Computed values

According to ωB97M-V//ωB97X-D3(BJ), the reaction SnOCl(g) + e⁻ → SnO(g) + Cl⁻(g) (remark: not checked against measurements) has a thermochemical threshold at 0 K of -1.57 eV.
At the RPBE at r2SCAN's lattice level, an O–H defect pair (O$_{N}$–H$_{i}$) in hexagonal gallium(III) nitride (charge 0, Cs symmetry, local vibrational mode: the highest of 4) shows a vibrational frequency in the harmonic approximation of 1721 cm⁻¹.
At the r2SCAN on HSE06 geometries level, Zn substituting for Al (Zn$_{Al}$) in alpha-aluminium oxide [R$\bar{3}$c] (charge +1, spin 1, about C3 symmetry, nucleus: O with 3 Al at 1.85 to 1.96 Å and 1 Zn at 1.93 Å, 2.71 Å from the atom with the most spin, mean of 3 alike) (remark: in a test radical the isotropic part was over 25% off the all-electron value) shows a ¹⁷O A$_{iso}$ of -13.2 MHz and a uniaxial hyperfine constant b of the oxygen-17 nucleus (A∥ = a + 2b) of -13.7 MHz.
According to HSE06-D3//r2SCAN+rVV10, AlMe3 adsorbed on hydroxylated monoclinic HfO2(-111), with 2.3 terminal OH and 2.3 bridging OH per nm² (coverage 0.76 per nm², intact) (remark: not checked against measurements) has an adsorption energy relative to ½ Al2Me6 of -1.70 eV.
At the PBE0-D3(BJ) level, the gas-phase reaction MoF5(SMe) → MoF5 + SMe shows a d$_{reactant}$(Mo-S), leaving ligand of 2.316 Å, a summed Wiberg-Mayer bond order to the departing ligand of 1.22, an inverse compliance constant of the breaking bond of 225 N/m, a q$_{Bader}$(LG), reactant (LG = leaving group) of -0.08 e and a D$_e$ (frozen fragment geometries) of 240 kJ/mol.
According to r2SCAN meta-GGA, an In atom (with a share of the trapped electrons; neighbours O at 2.23, 2.31, 2.33, 2.33 and 2.41 Å; nearest metal In at 2.94 Å; 1.62 Å from the defect) at an O vacancy (charge 0; the missing O was bonded to 2 In and 1 Ga; nearest metals In at 1.6 Å, In at 1.8 Å, Ga at 2.8 Å, In at 3.2 Å and In at 3.9 Å) in amorphous InGaZnO_x (In/Ga/Zn molar ratio 4/1/1) (remark: a learned potential made the glass; includes a lasting rearrangement of the glass) has an additional s electron count in the atom's sphere compared with its defect-free value of 0.14.
According to transition-state theory on HSE06-D3(BJ)//r2SCAN+rVV10, butylphosphonic acid adsorbed on amorphous Ta2O5 with 4.7 OH per nm² (1.27 nm² cell) (remark: not checked against measurements; one patch of a glass that a learned potential made; the slab has a lower form) has an Arrhenius E$_a$ for molecular desorption at 250 °C of 2.21 eV, a 150 °C rate constant for desorption as the intact molecule, as log10(k/s⁻¹) of -5.3, a 250 °C rate constant for desorption as the intact molecule, as log10(k/s⁻¹) of -0.3, a 350 °C rate constant for desorption as the intact molecule, as log10(k/s⁻¹) of 3.1 and a 450 °C rate constant for desorption as the intact molecule, as log10(k/s⁻¹) of 5.6.
According to HSE06 ΔSCF on r2SCAN+rVV10 geometries, an N atom (in C6H19HfN4; bonded to H, N and Hf; accepting an H bond from N) of the adsorbed product of the step N-Hf(NEtMe)3* + N2H4 → N-Hf(NEtMe)2(NHNH2)* + HNEtMe (earlier: Hf(NEtMe)4 binds at N-H and loses NEtMe as HNEtMe) on β-Si3N4(0001) with 6.0 NH2 and 6.0 NH per nm² (coverage 0.67 per nm²) (remark: its lab check passed, but had no case like this; the product may have lower forms) has a N 1s core ionization energy (relative to the vacuum level of the surface with no adsorbate, calibrated using one experimental peak) of 402.11 eV and a N 1s CLS relative to the substrate component of 1.67 eV.
According to PBEsol ΔSCF on r2SCAN+rVV10 geometries, a C atom (bonded to H and 2 C, and to Mo of the surface; C-C 1.45 Å, C-surface Mo 2.20 Å; one of 3 alike) of intact adsorbed aniline on adsorbate-free Mo (110) facet (coverage 0.89 per nm²) (remark: not checked against measurements) has a C 1s core-level shift relative to C bonded to H and 2 C in gas-phase aniline (heavy-atom neighbors at 1.39 and 1.40 Å), with the work function of the adsorbate-free surface added of -0.83 eV.
According to LAK on r2SCAN geometries, an O atom (bonded to 2 In and 1 Zn; 3.73 Å from the defect) at an O vacancy (charge 0; the missing O was bonded to 1 In, 1 Ga and 1 Zn; nearest metals Ga at 1.4 Å, In at 1.8 Å, Zn at 2.0 Å, In at 3.6 Å and In at 3.8 Å) in amorphous In-Ga-Zn oxide (In:Ga:Zn = 2:1:1) (remark: such values missed their lab check; a learned potential made the glass) has a ¹⁷O C_Q of 4.49 MHz.
At the PBEsol + Boltzmann transport with a constant mean free path level, Rh$_5$Ge$_3$ [Pbam] (r2SCAN structure, axes c < a < b) (remark: the same calculation in r2SCAN missed its lab check; a component's sign depends on the scattering that is assumed) shows an ordinary Hall effect (OHE) coefficient in a weak a-axis magnetic field at 295 K (negative for electrons) of 1.16 ×10⁻¹⁰ m³/C, an ordinary Hall coefficient R$_0$ at 295 K in a weak field parallel to b (negative for electron-like carriers) of 2.15 ×10⁻¹⁰ m³/C, a low-field ordinary Hall coefficient R$_H$ at 295 K for B ∥ c of 0.065 ×10⁻¹⁰ m³/C and an ordinary R$_H$ at 295 K (low-field limit, directional average, negative if electron-like) of 1.12 ×10⁻¹⁰ m³/C.
According to transition-state theory on optB88-vdW//r2SCAN+rVV10, the reaction Mo(CO)6 → Mo(CO)5* + CO at a full inhibitor layer of benzotriazole (bound by benzotriazole + OH* → C6H4N3* + H2O; 2.1 per nm²) on amorphous SiO2 with 4.1 OH per nm² (1.45 nm² cell, gas at 10 Pa) (remark: not checked against measurements; one patch of a glass that a learned potential made; the slab has a lower form; with estimated vibrations) has an activation energy for reaction out of the adsorbed state from the Arrhenius equation at 250 °C of 1.42 eV, a log10 of the first-order rate constant for reaction of the adsorbed species, in s⁻¹, at 250 °C of -1.5, a log10 of the backward rate constant (s⁻¹) at 250 °C of 7.6, an E$_A$ (Arrhenius) for volatile product desorption at 250 °C of 0.20 eV, a log10 of the desorption rate constant of the gaseous product in s⁻¹ at 250 °C of 11.6 and a base-10 logarithm of the reactive sticking coefficient, 250 °C of -10.0.
At the r2SCAN+rVV10 + SOC level, substitutional Fe on the Hf site in freestanding 1T-HfS$_2$ monolayer (remark: such values missed their lab check) shows a (0/-) level relative to the valence band maximum of 0.46 eV, a (0/-) level's depth below the conduction band minimum of 1.10 eV, a CTL (0/-1) w.r.t. vacuum of -6.18 eV, a (-/2-) level relative to the valence band maximum of 1.70 eV, a (-/2-) level's depth below the conduction band minimum of -0.14 eV and a CTL (-1/-2) w.r.t. vacuum of -4.94 eV.
At the PBEsol ΔSCF on HSE06 geometries level, an O atom (bonded to 2 Ga at 1.85 to 1.86 Å and 1 Hf at 2.12 Å; 0.1 Å into the GaAs from the interface) in a stack of HfO$_2$/Ga-terminated GaAs(001) (remark: atoms' shifts narrowly missed their lab check; one small model of the interface; includes this model's interface dipole) shows an O 1s XPS peak shift towards higher binding energy from the average position inside the amorphous HfO$_2$ of -0.15 eV, an initial-state ΔBE(O 1s) vs. mean line in the a-HfO$_2$ interior of 0.12 eV and a final-state (relaxation) component of the O 1s chemical shift referenced to the mean peak position inside the amorphous HfO$_2$ of -0.27 eV.
According to RPBE, a lone Ru adatom on the W-alloyed Cu(111) surface, with W in 25% of top-layer sites (remark: not checked against measurements; the adatom is metastable, as it's lower once it enters or rearranges the surface; it may sink or react before it hops; the added element's arrangement is assumed) has an E$_a$ for hopping along the fast-diffusion direction of 0.972 eV and an E$_{exch}$, barrier for swapping with a top-layer atom of 0.758 eV.
According to rev-vdW-DF2, an ordered monolayer of the carboxylic acid C9H18O2 (R-COOH → RCOO* + ½ H2, R = octyl) on bare Co(0001) (4.76 molecules per nm², 1 per cell) has a count of tail torsion angles in the gauche state of 0 per cell, an average number of bonds to the surface of 2 per molecule and a mean bond length between adsorbate O and surface Co of 1.98 Å.